compound & system & method & remark & calculated mean energy of the second-lowest minority-spin impurity band in the gap (above the valence band edge) [eV] & calculated bottom of the second-lowest minority-spin impurity band in the gap (above the valence band edge) [eV] & calculated top of the second-lowest minority-spin impurity band in the gap (above the valence band edge) [eV] & filling of the second-lowest minority-spin impurity band in the gap [%] & share on Ga of the second-lowest minority-spin impurity band in the gap [%] & contribution from atoms neighbouring the Ga impurity to the second-lowest-lying minority-spin defect band in the gap [%] \\
\hline
Ga-doped 3C-SiC (F-43m, 7.6×10²⁰ cm⁻³, 1.56% of C sites substituted) & periodic neutral impurities, r2SCAN lattice of the undoped host, spin-orbit coupling neglected & LAK on r2SCAN geometries & not checked against measurements & 1.36 & 1.22 & 1.51 & 52 & 30 & 26 \\